Calculated properties

Compound, Space group, Functional, Result
hexagonal ScPdSn, P6̄2c, DFT-r2SCAN, average partial charge on scandium by Bader partitioning 1.58 e; average partial charge on palladium by Bader partitioning -1.33 e; average partial charge on tin by Bader partitioning -0.25 e
tetragonal Ti₂Ni₂Ir₂GaAl, P4̄m2, DFT-r2SCAN, average partial charge on titanium by Bader partitioning 1.48 e; average partial charge on nickel by Bader partitioning -0.46 e; average partial charge on iridium by Bader partitioning -2.10 e; average partial charge on gallium by Bader partitioning 0.28 e; average partial charge on aluminum by Bader partitioning 1.88 e